Computed values

product complex (PC) for the ligand exchange WOF₄(g) + AlI₃(g) → WOF₃I(g) + AlFI₂(g), singlet by ωB97X-V => F–Al distance for the extra bond between the two reactants 1.83 angstrom, Mayer bond order of the additional F–Al bond between the two reactants 0.60, Hirshfeld charge of the first reactant fragment -0.11 e